Simulation summary

crystal  symmetry  case  theory  remark  mean electron mass [electron masses]
GaBP2  P3m1  -  PBEsol  doubtful: the gap is so narrow that the bands may be inverted  0.32
AlGaPAs  P-4m2  4 + 4 superlattice  PBEsol  -  0.33
A-type yttrium(III) oxide  -  -  PBEsol  -  0.77
monoclinic ordered GeS₀.₂₅Se₀.₂₅Te₀.₅  Pm  -  r2SCAN+rVV10  -  0.34
tetragonal ordered HfGe₀.₅Si₀.₅O₄  I-4  -  AM05  -  1.19
tetragonal ordered PbHf₀.₅Zr₀.₅O₃  P4mm  (2+2) SL  WC  -  0.32
monoclinic ordered ZrS₁.₅Te₀.₅  C2  -  r2SCAN  -  0.93
WMoSeSTe2  P3m1  1 + 1 superlattice  LDA  -  0.51
monoclinic AlGaO₃  Cm  -  revPBE  -  0.30
cubic Cl₆TeTl₂  Fm-3m  -  PW91  -  0.45
monoclinic Mg₃SSe₅Zn₃  Cm  (2+2) SL  r2SCAN  -  0.18
SnSSe  I212121  -  PBE  -  0.33
orthorhombic ordered In₀.₅Ga₀.₂₅Al₀.₂₅As₀.₅P₀.₅  Pmm2  (1+1) SL  PBE+D3  -  0.08
tetragonal AgF₆Mg₂Rb  P4/mmm  (1+1) SL  PBEsol  -  0.60
tetragonal ordered Sr₀.₅Ca₀.₅H₂  P4/mmm  (1+1) SL  PBE  doubtful: the gap is so narrow that the bands may be inverted  0.53
hexagonal cesium cadmium tribromide  P6₃/mmc  -  vdW-DF-cx  -  0.32